{"compound": "Y2PbTe", "space_group": "R-3m", "method": "r²SCAN+rVV10", "ΔEf [eV per atom]": -1.21}
{"compound": "Pt2YB (0001)", "space_group": "P6222", "method": "DFT-r2SCAN", "E_vac − EF [eV]": 4.19}
{"compound": "V2CrKO7", "space_group": "P2/c", "method": "DFT-HSE06", "remark": "the magnetic order is undecided", "net magnetic moment μ [μB/atom]": 0.27}
{"compound": "Li3FeSi2O7", "space_group": "P21", "method": "DFT-r2SCAN", "bulk modulus [GPa]": 61}
{"compound": "beta-MnS", "space_group": "F-43m", "experiment": "formation enthalpy -47.6 kcal/mol (β, sphalerite, 298 K)", "method": "r²SCAN+rVV10", "ΔEf [eV per atom]": -1.10}
{"compound": "Mo2Y5O12", "space_group": "C2", "method": "r²SCAN+U", "maximum atomic magnetic moment μ_max [μ_B]": 0.71, "volume magnetization μ0M [T]": 0.05, "magnetic energy difference ΔE = E_other − EFM (lowest-energy other order) [meV per magnetic atom]": 116}
{"compound": "CrBa3O6", "space_group": "C2/m", "method": "DFT-HSE06", "atomic volume [Å³/atom]": 15.8}
{"compound": "Mo2Si", "space_group": "I4/mcm", "method": "r²SCAN+DMFT at 600 K with a fixed double counting, paramagnetic", "DMFT-calculated electronic gap of the paramagnet [eV]": 0.0, "DMFT mass enhancement 1/Z": 1.10, "γ per formula unit (DMFT) [mJ/(mol K²)]": 5.5, "largest instantaneous local magnetic moment along one axis from DMFT [μ_B]": 1.75, "largest persistent on-site moment along one axis in the paramagnetic DMFT solution [μ_B]": 0.10}
{"compound": "Ni5O4(AsO4)2", "space_group": "C2/m", "method": "r²SCAN, by a search for non-collinear orders", "M_tot (noncollinear) [μB per formula unit]": 0.00}
{"compound": "Nb3Te4", "space_group": "P63/m", "method": "DFT-r2SCAN", "mass per unit volume [g/cm3]": 7.07, "ΔE vs. competing phases [meV/atom]": -41, "cohesive energy (E_coh) [eV per atom]": 4.61, "Fermi-level density of states [per eV per atom]": 0.48}
{"compound": "γ-dicobalt silicate", "experiment": "density 5.173 g/cm³ (γ (spinel), 296 K, X-ray diffraction)", "method": "DFT-HSE06", "theoretical direct band gap [eV]": 3.62, "mass per unit volume [g/cm3]": 5.17, "ΔE vs. competing phases [meV/atom]": 38}
{"compound": "Rh5Mg3B2", "space_group": "P4/mbm", "method": "DFT-r2SCAN", "reaction energy ΔEr for decomposition yielding solid Mg [eV per Mg atom]": 1.36, "first-step mass loss due to Mg release [%]": 6.7}